DFT results

* reaction HI* → H* + I* on Ru(0001) precovered with 1.3 cod per nm², 1.59 nm² cell, cod: 1,5-cyclooctadiene: RPBE//rev-vdW-DF2 (remark: the clean surface's value is doubtful; the saddle is mainly another motion than the bond's breaking; the clean surface's cell may differ in width) ETS(covered) − ETS(clean), both relative to the gas phase 0.21 eV